{"formula": "C", "sg": "Fd-3m", "case": "interstitial N, net spin 0 μB at charge +1 and 1 μB at charge 0", "xc": "HISS", "remark": "such values missed their lab check", "emission bandwidth at 0 K for electron capture by a center of charge +1 [eV]": 0.26, "emission bandwidth at 0 K for hole capture by a center of charge 0 [eV]": 0.23}
{"formula": "hydroxylated α-Al2O3(0001), with 15.3 bridging OH per nm²", "case": "ordered monolayer of the aminosilane C10H16F9NSi (O-H* + R-SiMe2(NMe2) → O-SiMe2R* + HNMe2, R = 1H,1H,2H,2H-perfluorohexyl), 2.56 molecules per nm², 2 per cell", "xc": "rev-vdW-DF2", "remark": "not checked against measurements", "reaction energy per molecule relative to the uncoated surface and gas-phase molecules (negative = favorable) [eV]": -0.68, "ΔE_rxn per unit area (vs uncoated surface + gas, negative if exothermic) [eV/nm²]": -1.7}